With r²SCAN+rVV10, we obtain for Y$_{3}$InSe$_{2}$ (space group No. 71) a density of states at the Fermi level of 0.20 per eV per atom. With r2SCAN meta-GGA, we obtain for BaAg$_{10}$Ga$_{2}$ (space group No. 69) a density of states at the Fermi level of 0.28 per eV per atom. With r2SCAN meta-GGA, we obtain for ZrRuAl$_{5}$ (space group No. 123) a density of states at the Fermi level of 0.33 per eV per atom. With r2SCAN meta-GGA, we obtain for La2Pd4GeP3 (space group P4mm) a density of states at the Fermi level of 0.35 per eV per atom. With r2SCAN meta-GGA, we obtain for Y$_{3}$MgAl$_{8}$ (space group No. 160) a density of states at the Fermi level of 0.61 per eV per atom. Calculations on Mg2Co12P7 (space group P-6) with r2SCAN meta-GGA yield a density of states at the Fermi level of 0.42 per eV per atom. Calculations on TaWMo$_{2}$ (space group No. 123) with r2SCAN meta-GGA yield a density of states at the Fermi level of 0.43 per eV per atom. Calculations on SrIn2Bi (space group P4/mmm) with r²SCAN+rVV10 yield a density of states at the Fermi level of 0.42 per eV per atom. Calculations on CuSe2 (space group Pa-3) with r2SCAN meta-GGA yield a density of states at the Fermi level of 0.57 per eV per atom. With r2SCAN meta-GGA, we obtain for Sr$_{2}$RhZrO$_{6}$ (space group No. 225) a density of states at the Fermi level of 0.32 per eV per atom. With r2SCAN meta-GGA, we obtain for Au$_{5}$SiSb (space group No. 123) a density of states at the Fermi level of 0.24 per eV per atom. Calculations on PdPtCuGa (space group No. 47) with r2SCAN meta-GGA yield a density of states at the Fermi level of 0.17 per eV per atom. Calculations on CuAu$_{6}$In (space group No. 123) with r2SCAN meta-GGA yield a density of states at the Fermi level of 0.30 per eV per atom. With r2SCAN meta-GGA, we obtain for MgPt$_{2}$Sn$_{2}$ (space group No. 12) a density of states at the Fermi level of 0.25 per eV per atom. Calculations on Tb$_{2}$Co$_{2}$I (space group No. 194) with r2SCAN meta-GGA yield a density of states at the Fermi level of 0.44 per eV per atom. With r2SCAN meta-GGA, we obtain for TiCoPdGa (space group No. 216) a density of states at the Fermi level of 0.38 per eV per atom. With r2SCAN meta-GGA, we obtain for W$_{5}$Mo$_{6}$Cr (space group No. 71) a density of states at the Fermi level of 0.53 per eV per atom. With r2SCAN meta-GGA, we obtain for FeTi4S8 (space group C2/m) a density of states at the Fermi level of 0.44 per eV per atom. Calculations on Y8CoGa2 (space group C2/m) with r2SCAN meta-GGA yield a density of states at the Fermi level of 0.70 per eV per atom. Calculations on SrScPt$_{2}$ (space group No. 166) with r2SCAN meta-GGA yield a density of states at the Fermi level of 0.49 per eV per atom. With r2SCAN meta-GGA, we obtain for ScNi$_{4}$Cu$_{2}$ (space group No. 139) a density of states at the Fermi level of 0.60 per eV per atom. Calculations on Ca$_{2}$Rh$_{3}$GaSi$_{4}$ (space group No. 115) with r2SCAN meta-GGA yield a density of states at the Fermi level of 0.51 per eV per atom. Calculations on BaSr2Ca9 (space group P4/mmm) with r2SCAN meta-GGA yield a density of states at the Fermi level of 1.02 per eV per atom. With r2SCAN meta-GGA, we obtain for Ca$_{3}$YIn$_{4}$ (space group No. 123) a density of states at the Fermi level of 0.46 per eV per atom.